Simulation summary

Crystal & Symmetry & Method & Result \\
\hline
Zn$_{2}$In$_{3}$Sn$_{2}$N$_{7}$ & No. 143 & HSE06 hybrid DFT & theoretical minimum direct band gap 0.28 eV; theoretical band gap including spin-orbit coupling 0.28 eV \\
BaYCuSe$_{3}$ & No. 63 & HSE06 hybrid DFT & theoretical minimum direct band gap 2.09 eV \\